DFT results

TiNi₂Te₃ [P2₁/m], neutral vacant tellurium site (Vac_{Te}) (next to 3 Ni and 1 Ti), simulation box of 24 atoms; hybrid DFT (HSE06); density of electronic states g(E) within roughly 0.4 eV on either side of the Fermi level: 0.466 states/eV per atom
Mg₂HgSe₃ [Cc], thallium dopant on a mercury site (Tl_{Hg}), 1 of 6 replaced; PBEsol+D3 (remark: doubtful); total spin magnetic moment of the cell: 0.500 Bohr magnetons; largest atomic spin magnetic moment: 0.107 Bohr magnetons
Al₂Ga₄N₂P₃As [P1]; PET-OMat-S+D3(BJ) (machine-learned potential); longitudinal sound velocity vl (polycrystalline): 6.320 km s⁻¹; speed of sound (shear waves, polycrystal): 3.577 km s⁻¹; elastic Debye temperature θD: 459.3 K
MAX-phase Ti₂GaN, manganese dopant on a titanium site (Mn_{Ti}), 1 of 16 replaced; DFT (r2SCAN); unit-cell edge length a: 2.998 angstrom; c lattice constant: 13.24 angstrom; avg. dopant–NN distance (3 neighbors): 2.146 angstrom; per-atom volume change ΔV/V0: -0.133 %
CaTi2O4 [Cmcm], Fe substituting for Ca, 1 in 6; hybrid DFT (HSE06) (remark: doubtful: the cells may be in different spin or electronic states, so their differences needn't come from the stated change); density of electronic states g(E) within roughly 0.4 eV on either side of the Fermi level: 0.003 states/eV per atom
Tl5Br4I [C2/m], (110) surface, 8.9 Å film; DFT (PBEsol); calculated direct band gap: 2.539 eV
ScAl₅N₆ [P3m1], neutral vacant nitrogen site (Vac_{N}) (site 2 of 6), simulation box of 48 atoms; DFT (r2SCAN); total spin magnetic moment of the cell: 1 Bohr magnetons; largest atomic spin magnetic moment: 0.096 Bohr magnetons
BaAg₂Al, film with its surfaces parallel to the (112̄0) planes, ≈11-Å-thick layer with the outermost Ag substituted by Au, indices in the ordered crystal's lattice basis; BEEF-vdW; density of electronic states g(E) within roughly 0.2 eV on either side of the Fermi level: 0.741 states/eV per atom
β-Ga₂Se₃; M06-HF; calculated VBM–CBM gap: 7.20 eV; vs measured: band gap 1.98 eV (β, 300 K, indirect, optical absorption)
Ta₅V₄Mo [Cm]; MACE-MPA-0 (machine-learned potential); speed of sound (shear waves, polycrystal): 1.949 km s⁻¹; elastic Debye temperature θD: 260.1 K
Rb₂ZnP₂Se₆ [P1̄], chlorine dopant on a selenium site (Cl_{Se}) (site 5 of 6), 1 of 24 replaced; PET-OMat-S (machine-learned potential); substitution energy E_sub: -0.54 eV
Sc₇Te [Cmcm], phosphorus dopant on a tellurium site (P_{Te}), 1 of 4 replaced; hybrid DFT (HSE06); density of electronic states g(E) within roughly 0.4 eV on either side of the Fermi level: 0.871 states/eV per atom